Calculated properties

Within r2SCAN+rVV10, Co2NiCu3As3 in P4/nmm is found to have a density of 8.46 g/cm³, an energy above competing phases of 96 meV/atom, a cohesive energy of 4.13 eV/atom and a states at Fermi level of 0.58 per eV per atom.